Calculations on NbTaGe (No. 189) with GGA-PBEsol yield an energy of formation of -0.3 eV per atom.